{"compound": "Ba2CuOsO6", "space_group": "I4/m", "system": "-4.5% biaxial strain in the (001) plane, other dimensions held", "method": "r2SCAN", "magnetic moment [μB/atom]": 0.2}
{"compound": "Ag₂BeGeS₄", "space_group": "I4̄2m, #121", "method": "MS2", "remark": "doubtful: it includes the strain energy of another functional's geometry", "formation energy [eV/atom]": -0.4}
{"compound": "I₄InO₁₂Rb", "space_group": "C2, #5", "system": "+1% biaxial strain in the (001) plane", "method": "r2SCAN", "remark": "doubtful", "hole mass (harmonic mean over directions) [m_e]": 3.002}
{"compound": "Hg₄SSeTe₂", "space_group": "I4̄, #82", "system": "+2.4% biaxial strain in the (100) plane, other dimensions held", "method": "MACE-MPA-0 (machine-learned potential)", "energy relative to the unstrained cell [meV/atom]": 9.244, "mean in-plane stress, positive in tension [GPa]": 1.815}
{"compound": "MnCo3", "space_group": "P63/mmc", "system": "-1% biaxial strain in the (0001) plane", "method": "PBEsol", "remark": "doubtful", "spin polarisation near the Fermi level [%]": 42.33}
{"compound": "gamma-Ba₄O₉Ta₂", "space_group": "P6₃/m, #176", "system": "+1.2% uniaxial strain along [1-100]", "method": "r2SCAN", "energy relative to the unstrained cell [meV/atom]": 0.682, "uniaxial stress, positive in tension [GPa]": 1.126}
{"compound": "PbSnMg2Se4", "space_group": "R3m", "method": "r2SCAN", "formation energy [eV/atom]": -1.0}
{"compound": "Br₃ClI₂Rb₂W", "space_group": "Fmm2, #42", "system": "-0.5% uniaxial strain along [100]", "method": "vdW-DF3-opt1", "density of states within about 0.2 eV of the Fermi level [states/eV per atom]": 1.198}
{"compound": "InSb", "space_group": "P63/mmc", "system": "at 1 GPa", "method": "LDA", "density of states within about 0.2 eV of the Fermi level [states/eV per atom]": 0.523}
{"compound": "BiCaSSe", "space_group": "R3m, #160", "method": "HSE06", "computed band gap [eV]": 0.0}
{"compound": "F₆NaRbRu", "space_group": "P312, #149", "method": "PBEsol", "formation energy [eV/atom]": -2.3}
{"compound": "C₁₀H₁₈Br₂N₄S₂Sn", "space_group": "P1̄, #2", "system": "at 1.5 GPa", "method": "PET-OMAD-S+D3(BJ) (machine-learned potential)", "lowest optical phonon at the zone centre (negative if imaginary) [cm⁻¹]": 55.03}